Simulation summary

Compound; System; Theory; Remark; Result
V_O in a-In-Ga-Zn-O (In:Ga:Zn = 2:1:2); S5 (161-atom structural model); r²SCAN; "a learned potential made the glass; not checked against measurements"; "mean relative energy of all O-site configurations, each locally relaxed only, vs. the lowest-energy structure found, charge +2 1.92 eV; standard deviation of the energy among all O sites at charge state +2 after local relaxation only 0.75 eV"
H interstitial in amorphous In-Ga-Zn-O (In:Ga:Zn = 1:2:1); S5 (171-atom structural model); r²SCAN; "a learned potential made the glass; not checked against measurements"; "site-averaged energy over all O sites above the lowest-energy form found, q = +1 0.66 eV; std. dev. of E over all O sites, charge state +1 0.32 eV"
interstitial H in a-InGaZnO₄ at a reduced density of 5.53 g/cm³; S3 (168-atom structural model); r²SCAN; "a learned potential made the glass; not checked against measurements"; "site-averaged energy over all O sites above the lowest-energy form found, q = +1 0.84 eV; std. dev. of E over all O sites, charge state +1 0.36 eV"
H interstitial in amorphous In-Zn-O (In:Zn = 2:1); S6 (168-atom structural model); r²SCAN; "a learned potential made the glass; not checked against measurements"; "site-averaged energy over all O sites above the lowest-energy form found, q = +1 0.55 eV; std. dev. of E over all O sites, charge state +1 0.34 eV"